Crystal & Space group & Theory & Result \\
\hline
InMg₂O₆Pa & R3 & r²SCAN & electron effective mass for density of states calculations 24 m0; N_c at 300 K 2.9e+21 per cm³; energy separation between the two lowest conduction bands 0.33 eV; effective mass of holes 1.9 m0; hole density-of-states effective mass 4.8 m0; valence band effective density of states N_v at 300 K 2.6e+20 per cm³ \\
Ga₂S₄Te & I4/m & r²SCAN+rVV10 & electron effective mass for density of states calculations 1.1 m0; N_c at 300 K 2.9e+19 per cm³; energy separation between the two lowest conduction bands 0.48 eV; effective mass of holes 1.0 m0; hole density-of-states effective mass 1.5 m0; valence band effective density of states N_v at 300 K 4.8e+19 per cm³ \\
CsF₅Pb₂ & I4/mmm & r²SCAN+rVV10 & electron effective mass for density of states calculations 0.78 m0; N_c at 300 K 1.7e+19 per cm³; energy separation between the two lowest conduction bands 0.21 eV; effective mass of holes 1.0 m0; hole density-of-states effective mass 2.7 m0; valence band effective density of states N_v at 300 K 1.1e+20 per cm³ \\
double perovskite La₂NiO₆Ti & - & r²SCAN+U & electron effective mass for density of states calculations 9.9 m0; N_c at 300 K 7.8e+20 per cm³; splitting between the lowest CB and the next like-spin CB 0.00 eV; effective mass of holes 6.7 m0; hole density-of-states effective mass 11 m0; valence band effective density of states N_v at 300 K 9e+20 per cm³ \\
AgCl₄NaZn & Imma & r²SCAN & electron effective mass for density of states calculations 0.36 m0; N_c at 300 K 5.4e+18 per cm³; energy separation between the two lowest conduction bands 0.99 eV; effective mass of holes 2.5 m0; hole density-of-states effective mass 3.7 m0; valence band effective density of states N_v at 300 K 1.8e+20 per cm³ \\
C₂₈H₁₈Cl₆ & P1̄ & r²SCAN+rVV10 & electron effective mass for density of states calculations 5.8 m0; N_c at 300 K 3.5e+20 per cm³; energy separation between the two lowest conduction bands 0.02 eV; effective mass of holes 4.7 m0; hole density-of-states effective mass 7.9 m0; valence band effective density of states N_v at 300 K 5.6e+20 per cm³ \\
Be₂MgRb₂Se₄ & C2/m & r²SCAN & electron effective mass for density of states calculations 0.60 m0; N_c at 300 K 1.2e+19 per cm³; energy separation between the two lowest conduction bands 0.20 eV; effective mass of holes 0.91 m0; hole density-of-states effective mass 4.2 m0; valence band effective density of states N_v at 300 K 2.1e+20 per cm³ \\
Fr2(O2)F6 & P1 & r²SCAN & electron effective mass for density of states calculations 9.8 m0; N_c at 300 K 7.7e+20 per cm³; energy separation between the two lowest conduction bands 0.13 eV; effective mass of holes 2.3 m0; hole density-of-states effective mass 9.6 m0; valence band effective density of states N_v at 300 K 7.5e+20 per cm³ \\
Ag₂Cl₆Cs₂Hg & R3̄m & r²SCAN+rVV10 & electron effective mass for density of states calculations 0.25 m0; N_c at 300 K 3.2e+18 per cm³; energy separation between the two lowest conduction bands 2.88 eV; effective mass of holes 1.8 m0; hole density-of-states effective mass 6.0 m0; valence band effective density of states N_v at 300 K 3.7e+20 per cm³ \\
C24H26Cl2CoN4O16 & P-1 & r²SCAN+rVV10 & electron effective mass for density of states calculations 4.1 m0; N_c at 300 K 2.1e+20 per cm³; splitting between the lowest CB and the next like-spin CB 0.30 eV; exchange splitting between the conduction band minima of the two spin channels 0.26 eV; effective mass of holes 5.1 m0; hole density-of-states effective mass 5.3 m0 \\
O₃PbRbY & P2₁/m & r²SCAN+rVV10 & electron effective mass for density of states calculations 1.9 m0; N_c at 300 K 6.8e+19 per cm³; energy separation between the two lowest conduction bands 0.04 eV; effective mass of holes 2.7 m0; hole density-of-states effective mass 4.5 m0; valence band effective density of states N_v at 300 K 2.4e+20 per cm³ \\
EuFMoO₄ & P2₁/c & r²SCAN & electron effective mass for density of states calculations 15 m0; N_c at 300 K 1.5e+21 per cm³; splitting between the lowest CB and the next like-spin CB 0.00 eV; exchange splitting between the conduction band minima of the two spin channels 3.29 eV; effective mass of holes 19 m0; hole density-of-states effective mass 11 m0 \\